DFT results

| compound | symmetry | theory | result |
|---|---|---|---|
| Sr6In5Sn | Cmmm | DFT (r2SCAN) | electronic DOS at the Fermi energy 0.54 per eV per atom |
| monoclinic Ba₂NbN₃ (barium niobium nitride) | C2/c | DFT (r2SCAN) | elastic constant C44 23.4 GPa; elastic constant C55 38.3 GPa; elastic constant C66 19.4 GPa; elastic constant C15 -10.3 GPa; elastic constant C25 -8.2 GPa; elastic constant C35 -3.7 GPa |
| Sr2BiRuO6 | P21/c | DFT (r2SCAN) | effective electron mass in the b direction 0.60 m0; effective mass m_n* for electrons 4° away from the c axis 0.65 m0; effective electron mass at 4° to the a* axis 0.80 m0 |
| tetragonal BaY₂PdO₅ (barium yttrium palladium oxide) | P4/mbm | r2SCAN + SOC | electronic band gap at the r2SCAN+SOC level 2.51 eV |